DFT results

* hydroxylated α-cristobalite SiO2(101) (single silanols, 4.9 OH/nm²), reaction O-AlCl2* + H2 → O-AlHCl* + HCl (co-reactant's ligand exchange; following O-H* + AlCl3 → O-AlCl2* + HCl; the grafted Al is bonded to one O and one OH of the surface), 1.63 nm² cell: r2SCAN+rVV10 zero-point correction to the activation barrier (from the adsorbed state) 0.06 eV, zero-point correction to the transition-state energy (relative to the separated reactants) 0.12 eV, zero-point correction to the adsorption energy before reaction 0.06 eV, zero-point correction to the reaction energy (from the separated reactants to the separated products) 0.07 eV
* dimerized silicon (100)-(2×1) whose dimers each carry one hydrogen atom and one OH group, the latter always on the same side of the row, reaction O-H* + Si2Cl6 → O-Si(SiCl3)Cl2* + HCl (first ligand exchange; SiCl3 = trichlorosilyl), 1.18 nm² cell: r2SCAN+rVV10 zero-point correction to the activation barrier (from the adsorbed state) -0.02 eV, zero-point correction to the transition-state energy (relative to the separated reactants) 0.02 eV, zero-point correction to the adsorption energy before reaction 0.03 eV, zero-point correction to the reaction energy (from the separated reactants to the separated products) -0.10 eV